Calculated properties

Compound & Space group & System & Theory & Remark & Result \\
\hline
Mo$_{2}$Ta$_{3}$Nb$_{4}$ & #164 & at 8 GPa & TM & doubtful & electronic DOS in a window of about ±0.2 eV centered on the Fermi energy 0.967 states/eV per atom \\
Al$_{3}$CoTi$_{2}$ & #65 & - & r2SCAN meta-GGA & - & electronic DOS in a window of about ±0.2 eV centered on the Fermi energy 0.551 states/eV per atom; spin polarisation near the Fermi level -19.75 %; largest on-site spin moment 1.689 μ_B \\
Au1 In3 Nd1 & I4mm, No. 107 & on the lattice of NdCuIn3 & PBEsol+U & - & electronic DOS in a window of about ±0.2 eV centered on the Fermi energy 0.300 states/eV per atom; spin polarisation near the Fermi level 2.53 %; largest on-site spin moment 3.080 μ_B \\
SrLaZn2Si2 & P-3m1 & +1.5% biaxial strain in the (0001) plane & DFT-LDA & - & electronic DOS in a window of about ±0.2 eV centered on the Fermi energy 0.433 states/eV per atom \\
PbSn$_{3}$Co$_{2}$ & #42 & - & DFT (PBEsol) & - & electronic DOS in a window of about ±0.2 eV centered on the Fermi energy 0.542 states/eV per atom; isotropic shear modulus μ (Hill approximation) 54.70 GPa; VRH Young's modulus 140.5 GPa; Voigt-Reuss-Hill Poisson ratio ν$_{VRH}$ 0.284; polycrystalline longitudinal sound velocity 4.203 km/s; polycrystalline transverse sound velocity 2.307 km/s \\
HfTi$_{5}$ & #38 & - & r2SCAN meta-GGA & - & electronic DOS in a window of about ±0.2 eV centered on the Fermi energy 0.941 states/eV per atom \\
Ni$_{3}$Fe$_{7}$ & #12 & +2% uniaxial deformation along [001] & BEEF-vdW & - & electronic DOS in a window of about ±0.2 eV centered on the Fermi energy 0.985 states/eV per atom; spin polarisation near the Fermi level -42.45 %; largest on-site spin moment 2.497 μ_B \\
ordered Ge$_{0.5}$Sn$_{0.5}$STe & #164 & - & rev-vdW-DF2 & - & electronic DOS in a window of about ±0.2 eV centered on the Fermi energy 0.504 states/eV per atom \\
rutile vanadium dioxide & - & - & WC & - & electronic DOS in a window of about ±0.2 eV centered on the Fermi energy 0.502 states/eV per atom; spin polarisation near the Fermi level 84.70 %; largest on-site spin moment 0.883 μ_B \\
Fe7TlN2 & P4/mmm & - & SCAN & - & electronic DOS in a window of about ±0.2 eV centered on the Fermi energy 0.520 states/eV per atom; spin polarisation near the Fermi level -80.67 %; largest on-site spin moment 2.872 μ_B \\
Zr2S3Se & Fmm2 & at 12 GPa & HSE06+D3(BJ) & - & electronic DOS in a window of about ±0.2 eV centered on the Fermi energy 0.209 states/eV per atom \\
cesium hexafluoroiridate(IV) & #225 & - & r2SCAN meta-GGA & - & electronic DOS in a window of about ±0.2 eV centered on the Fermi energy 0.912 states/eV per atom; spin polarisation near the Fermi level -100 %; largest on-site spin moment 0.716 μ_B \\
SnZnTi & #194 & fixed TiZnAl cell & r²SCAN+D3(BJ)-ATM & - & electronic DOS in a window of about ±0.2 eV centered on the Fermi energy 0.972 states/eV per atom \\
Pd$_{5}$Eu & #191 & biaxially strained by +0.5% in the (0001) plane & PBEsol+SOC & - & electronic DOS in a window of about ±0.2 eV centered on the Fermi energy 2.166 states/eV per atom; largest on-site spin moment 6.357 μ_B; maximum magnitude of the site-projected orbital moment 0.801 μ_B \\
Cu$_{3}$AsS$_{4}$ & #215 & biaxially strained by -2.4% in the (001) plane & r2SCAN meta-GGA & - & electronic DOS in a window of about ±0.2 eV centered on the Fermi energy 0.249 states/eV per atom; ΔE vs. the undeformed cell 6.578 meV/atom; half-trace of the in-plane stress tensor (compression negative) -2.233 GPa \\
neptunium & #129 & biaxially strained by +3% in the (001) plane & DFT (PBEsol) & - & electronic DOS in a window of about ±0.2 eV centered on the Fermi energy 2.653 states/eV per atom; ⟨v$_{F}$⟩ 1.793 10⁵ m/s; half-trace of the in-plane stress tensor (compression negative) 11.48 GPa \\
Ni3Sn & Fm-3m & - & DFT-LDA & - & electronic DOS in a window of about ±0.2 eV centered on the Fermi energy 0.703 states/eV per atom; ⟨v$_{F}$⟩ 4.635 10⁵ m/s \\
Cu$_{6}$Hf$_{2}$C & #225 & - & PBEsol+SOC & - & electronic DOS in a window of about ±0.2 eV centered on the Fermi energy 0.817 states/eV per atom \\
CrNi8 & I4/mmm & - & DFT (PBEsol) & - & electronic DOS in a window of about ±0.2 eV centered on the Fermi energy 1.466 states/eV per atom; spin polarisation near the Fermi level -22.62 %; largest on-site spin moment 0.192 μ_B \\
BAl3PSb3 & R3m & - & HSE06 hybrid DFT & - & electronic DOS in a window of about ±0.2 eV centered on the Fermi energy 0.064 states/eV per atom \\
Pt$_{7}$Rh$_{2}$ & #162 & - & MS-PBEl & - & electronic DOS in a window of about ±0.2 eV centered on the Fermi energy 1.763 states/eV per atom \\
Mn$_{2}$V & #139 & - & OFR2 & - & electronic DOS in a window of about ±0.2 eV centered on the Fermi energy 1.098 states/eV per atom; ⟨v$_{F}$⟩ 3.232 10⁵ m/s \\
TaW2 & Fd-3m & - & MS-B86bl & - & electronic DOS in a window of about ±0.2 eV centered on the Fermi energy 0.899 states/eV per atom \\
ordered W$_{0.5}$Mo$_{0.5}$ & #227 & - & PBEsol+SOC & - & electronic DOS in a window of about ±0.2 eV centered on the Fermi energy 0.543 states/eV per atom \\